DFT results

crystal, system, method, remark, "ICOHP_avg,before of retained O–Hf back bonds for surface O that ends up bonded to 1 added H [eV]", "mean ICOHP per intact O–Hf back bond in the modified surface, surface O carrying 1 added H [eV]"
"hydroxylated monoclinic HfO2(001), with 7.6 bridging OH per nm², after adsorbing 3.8 HF per nm²", 1.05 nm² cell, r2SCAN+rVV10, from a provisional projection, -6.67, -4.44